Calculated properties

| compound | space group | system | functional | remark | energy relative to the I41md ordering [meV/atom] |
|---|---|---|---|---|---|
| PtAlO4 | P-42_1m | - | OFR2 | doubtful: it includes the strain energy of another functional's geometry | 4.515 |
| WSiO4 | I41md | Imm2 order | LAK | doubtful: it includes the strain energy of another functional's geometry | -0.063 |